| Crystal | Symmetry | Case | Method | Remark | Result |
|---|---|---|---|---|---|
| Al at the (20-21)[1-210] symmetric tilt grain boundary in hcp Ru | - | substituting for Ru, 4.18 solute atoms per nm² | r2SCAN + Landauer transport | this method missed its lab check on pure metals' clean boundaries; may not be converged | ΔRA relative to the clean boundary 0.28 fΩ m²; specific resistance 0.747 fΩ m²; mean reflection coefficient for electrons 52.9 %; area-normalized Landauer conductance 0.7077 ×10¹⁵ S/m² |
| α-Sb2Te3 | - | I replacing Te, Wyckoff 6c, CN = 3 (Sb), d_avg = 3.00 Å | DD-RSH-CAM + a hydrogenic model with r2SCAN's band mass | an unsure finite-size correction; spin-orbit coupling matters here, and is left out; this method missed its lab check | ε(0/+) − Ev 0.28 eV; Ec − ε(0/+) 0.00 eV |
| monoclinic HfO2 | P2_1/c, no. 14 | Ti replacing Hf, neutral defects, 1 × 10²⁰ cm⁻³, directionally averaged | r2SCAN + T-matrix and Boltzmann transport | this method missed its lab check; the host's anharmonic force constants fit less well than usual | κL (300 K, defect mass perturbation only) 12.3 W m⁻¹ K⁻¹; lattice thermal conductivity κL at 300 K including only the force-constant perturbation of the defect 11.9 W m⁻¹ K⁻¹ |
| zinc-blende InP | F-43m, no. 216 | O replacing P next to an In-site vacancy, charge -2, atom: P with 3 In at 2.52 to 2.53 Å, 2.2 Å from the defect | HSE06 ΔSCF on r2SCAN geometries | such values missed their lab check, which had only other elements; one k-point can split like atoms by about 0.3 eV | P 2p core-level binding energy shift from the defect-free crystal -1.06 eV |